Crystal  Space group  Functional  Result  expt.
SnPbCd₂Rb₄  Amm2  r²SCAN shifted to the HSE06 gap  computed onset–gap separation (E_onset − E_gap) 0.33 eV; absorption threshold for vertical transitions at α = 10 μm⁻¹ 1.56 eV; direct absorption coefficient at 589 nm 61 per μm; photovoltaic efficiency limit of a 0.5 μm film from direct optical transitions 9.7 %  -
Zn₂Pt₆La₃  Im-3m  r2SCAN  lightness in the CIE L*a*b* color space 75; a* 5; CIELAB b* 4; C* (CIELAB color) 6  -
C20H22N2NiO10S2  P-1  r²SCAN+rVV10  C45 -12.8 GPa; C46 -1.9 GPa; C56 0.0 GPa  -
BiBaF₇  Pa-3  r2SCAN  mean Ba Bader volume 23.0 Å3; mean Bi Bader volume 11.2 Å3; mean F Bader volume 13.2 Å3  -
Au2Si  C2/m  r2SCAN  enthalpy of formation 0.06 eV/atom  -
Ru₅Ta₂Ge  Pbam  r2SCAN  Drude plasma energy ħΩ_p 3.17 eV; r.m.s. Fermi speed 3.31 ×10⁵ m/s; interconnect figure of merit ρλ 17.3 ×10⁻¹⁶ Ω m²; minimum plasma energy ħω_p 2.41 eV; largest principal plasma frequency 3.74 eV; ρ0λ along the best axis 11.4 ×10⁻¹⁶ Ω m²  -
CdCaCs₂Br₆  P-3m1  r²SCAN+rVV10  computed band-gap energy 3.80 eV  -
MoF₅  C2/m  r²SCAN+U+rVV10  energy above the convex hull 0.0 meV per atom; volumetric mass density 3.96 g/cm3  density 3.5 g/cm³ (monoclinic, 298 K)
AlCaSi  P6₃/mmc  r2SCAN  V/N 22.1 Å^3/atom  -
PuCeLi₂Cl₈  P2/m  r²SCAN+U  local magnetic moment on Ce 0.99 μ_B; local magnetic moment on Pu 4.69 μ_B  -
ZnAuPd₂Sc₄  R-3m  r2SCAN  reflectance at 450 nm 25 %; reflectance at 550 nm 35 %; reflectance at 633 nm 51 %; reflectance at 650 nm 53 %  -
TaAl3  Pmmn  r2SCAN  ε″ (interband, 3 eV) 25; ε″ (interband, 5 eV) 15  -